DFT results

compound  symmetry  method  result
RbGdBeSe3  Cmcm  r²SCAN+rVV10 shifted to the HSE06 gap  refractive index in the long-wavelength limit 2.26; electronic contribution to the dielectric constant 5.13; index of refraction n for 589 nm light 2.39; long-wavelength birefringence 0.132; Δn(589 nm) 0.177; Abbe number Vd 12
triclinic C₁₄H₁₃AgN₂O₁₀  No. 2  r²SCAN+rVV10 shifted to the HSE06 gap  refractive index in the long-wavelength limit 1.75; electronic contribution to the dielectric constant 3.05; index of refraction n for 589 nm light 1.79; long-wavelength birefringence 0.255; Δn(589 nm) 0.284; Abbe number Vd 25
monoclinic USm₂Sr₃N₆  No. 12  r²SCAN shifted to the HSE06 gap  refractive index in the long-wavelength limit 2.62; electronic contribution to the dielectric constant 6.88; index of refraction n for 589 nm light 3.04; long-wavelength birefringence 0.119; Δn(589 nm) 0.226; threshold energy for direct absorption of 1 per micrometer 2.22 eV
tetragonal Mn₂Tl₃Br₂Cl₅  No. 139  r²SCAN+U+rVV10 shifted to the HSE06 gap  refractive index in the long-wavelength limit 2.03; electronic contribution to the dielectric constant 4.13; index of refraction n for 589 nm light 2.09; long-wavelength birefringence 0.018; Δn(589 nm) 0.020; Abbe number Vd 23
monoclinic TlBr₅  No. 8  r²SCAN+rVV10 shifted to the HSE06 gap  refractive index in the long-wavelength limit 2.24; electronic contribution to the dielectric constant 5.03; index of refraction n for 589 nm light 2.43; long-wavelength birefringence 0.766; Δn(589 nm) 0.986; threshold energy for direct absorption of 1 per micrometer 2.92 eV
CaAg2O4  I41/a  r²SCAN shifted to the HSE06 gap  refractive index in the long-wavelength limit 2.58; electronic contribution to the dielectric constant 6.64; index of refraction n for 589 nm light 2.83; long-wavelength birefringence 0.340; Δn(589 nm) 0.411; threshold energy for direct absorption of 1 per micrometer 2.72 eV
monoclinic FeC₆O₄Cl₂·3H₂O  No. 15  r²SCAN+U+rVV10 shifted to the HSE06 gap  refractive index in the long-wavelength limit 2.06; electronic contribution to the dielectric constant 4.23; index of refraction n for 589 nm light 1.95; long-wavelength birefringence 0.701; Δn(589 nm) 0.442; threshold energy for direct absorption of 1 per micrometer 1.26 eV
monoclinic NpAc₂Cs₂Se₆  No. 12  r²SCAN+rVV10 shifted to the HSE06 gap  refractive index in the long-wavelength limit 2.13; electronic contribution to the dielectric constant 4.53; index of refraction n for 589 nm light 2.25; long-wavelength birefringence 0.134; Δn(589 nm) 0.182; threshold energy for direct absorption of 1 per micrometer 2.69 eV
KCdFeCl5  C2/c  r²SCAN+U+rVV10 shifted to the HSE06 gap  refractive index in the long-wavelength limit 1.74; electronic contribution to the dielectric constant 3.03; index of refraction n for 589 nm light 1.77; long-wavelength birefringence 0.025; Δn(589 nm) 0.027; Abbe number Vd 31
rhombohedral ordered Ga₀.₅Al₁.₅O₃  No. 148  r²SCAN shifted to the HSE06 gap  refractive index in the long-wavelength limit 1.76; electronic contribution to the dielectric constant 3.10; index of refraction n for 589 nm light 1.77; long-wavelength birefringence 0.014; Δn(589 nm) 0.015; Abbe number Vd 79
monoclinic TiLa₂Na₃S₆  No. 12  r²SCAN shifted to the HSE06 gap  refractive index in the long-wavelength limit 2.19; electronic contribution to the dielectric constant 4.80; index of refraction n for 589 nm light 2.29; long-wavelength birefringence 0.159; Δn(589 nm) 0.197; threshold energy for direct absorption of 1 per micrometer 3.16 eV
Cs3Pb2I2Br5  I4/mmm  r²SCAN+rVV10 shifted to the HSE06 gap  refractive index in the long-wavelength limit 2.02; electronic contribution to the dielectric constant 4.08; index of refraction n for 589 nm light 2.17; long-wavelength birefringence 0.025; Δn(589 nm) 0.009; threshold energy for direct absorption of 1 per micrometer 2.53 eV
tetragonal AgCaF₄  No. 88  r²SCAN shifted to the HSE06 gap  refractive index in the long-wavelength limit 1.67; electronic contribution to the dielectric constant 2.80; index of refraction n for 589 nm light 1.74; long-wavelength birefringence 0.188; Δn(589 nm) 0.242; Abbe number Vd 9.1
CH3ClN4O4  P21/c  r²SCAN+rVV10 shifted to the HSE06 gap  refractive index in the long-wavelength limit 1.64; electronic contribution to the dielectric constant 2.69; index of refraction n for 589 nm light 1.66; long-wavelength birefringence 0.155; Δn(589 nm) 0.162; Abbe number Vd 61
monoclinic C₁₆H₁₆O₅  No. 4  r²SCAN+rVV10 shifted to the HSE06 gap  refractive index in the long-wavelength limit 1.76; electronic contribution to the dielectric constant 3.09; index of refraction n for 589 nm light 1.81; long-wavelength birefringence 0.203; Δn(589 nm) 0.253; Abbe number Vd 18
rhombohedral UAcCa₂O₆  No. 146  r²SCAN+U shifted to the HSE06 gap  refractive index in the long-wavelength limit 1.93; electronic contribution to the dielectric constant 3.72; index of refraction n for 589 nm light 1.96; long-wavelength birefringence 0.014; Δn(589 nm) 0.014; Abbe number Vd 37